Crystal; Space group; measured; Functional; Formation energy from the elements [eV per atom]
trigonal Tl₂S; P3̄m1, trigonal; Tl2S (anti-CdI2 type): formation enthalpy = -97 kJ/mol; r2SCAN+rVV10; -0.40
triclinic TiCCl₄F₄; P1̄, triclinic; -; DFT (r2SCAN); -1.89
YAgSe2; P212121; -; DFT (r2SCAN); -1.43
tetragonal USbP; P4/nmm, tetragonal; -; DFT (r2SCAN); -0.81
Th3GeO4; R-3m; -; DFT (r2SCAN); -3.28
orthorhombic YCo₂B₅C; Imm2, orthorhombic; -; DFT (PBE); -0.34
orthorhombic Cs₂BrCl; Cmmm, orthorhombic; -; DFT (PBE); -1.85
rhombohedral Lu₃RhO₆; R3̄, rhombohedral; -; r2SCAN+rVV10; -3.17
orthorhombic Zn₂TaN₃; Cmc2₁, orthorhombic; -; DFT (r2SCAN); -0.69
half-Heusler TbPtSb; -; -; DFT (PBE); -1.21
rhombohedral Ca₂Ni₃Be; R3̄m, rhombohedral; -; DFT (r2SCAN); -0.08
orthorhombic Re₅CoAl₃; Fmm2, orthorhombic; -; DFT (r2SCAN); -0.25
AgCd2Ti2F14; P21; -; r2SCAN+U; -2.91
monoclinic Na₃Sr₂IrO₆; C2/m, monoclinic; -; DFT (r2SCAN); -1.92
Cr2NiP; I-4; -; DFT (r2SCAN); -0.28
Ca3Fe8Ge2As6; Amm2; -; DFT (r2SCAN); -0.38